Calculated properties

Task: estimate the DFT-LDA result for trigonal Na₃ClBr₂ (P-3m1).
Answer: effective mass of electrons 0.32 m0

Q: What does DFT (PBEsol) give for tetragonal Sr₄ZnCdSi₄O₂S₁₂ (P-4) (+3% strain along [100], no Poisson relaxation)?
A: The effective mass of electrons is 0.34 m0.

Task: estimate the DFT-LDA result for cubic Cl (I-43m).
Answer: effective mass of electrons 0.50 m0

Q: What does r2SCAN meta-GGA give for monoclinic FeSbSe (P2₁/c) (remark: doubtful)?
A: The effective mass of electrons is 3.79 m0.